Computed values

Formula & Symmetry & Case & Theory & Polaron binding energy [eV] & Trap level above the valence band edge [eV] & Lattice distortion energy [eV] & Hopping activation energy E_a [eV] \\
\hline
Ga5Bi3O12 & Ia-3d & hole self-trapping & r²SCAN & 0.39 & 1.13 & 0.74 & 0.14 \\